Computed values

MgRh2H5 (magnesium rhodium hydride) in #123 was studied in DFT-r2SCAN, where its H Bader charge equals -0.23 e. Within DFT-r2SCAN, Sr2Rh4H13 (strontium rhodium hydride) in #216 is found to have a H Bader charge of -0.28 e. Within DFT-r2SCAN, KGeH3 in #160 is found to have a H Bader charge of -0.43 e. Li2NiH6 (lithium nickel hydride) in #225 was studied in DFT-r2SCAN, where its H Bader charge equals -0.34 e. Within DFT-r2SCAN, Ca2RhH5 (calcium rhodium hydride) in #129 is found to have a H Bader charge of -0.48 e.